{"formula": "InGaZnO4 quenched into the amorphous state at 270 K ps⁻¹", "case": "In atom (bonded to 5 O; 3.94 Å from the defect) at interstitial H (charge +1; as a hydroxyl; nearest metals Ga at 2.4 Å, Ga at 2.6 Å, In at 2.7 Å, In at 2.8 Å and Ga at 2.9 Å)", "xc": "r2SCAN", "remark": "not checked against measurements; a learned potential made the glass; without the cell's charged background, about 0.2 eV higher per unit of positive charge; with the core hole its sign may differ", "initial-state In 1s core-level shift (CLS) from the mean In binding energy in the defect-free film [eV]": -0.07, "In 1s binding energy shift without final-state effects, relative to the same atom in the absence of the defect [eV]": 0.02}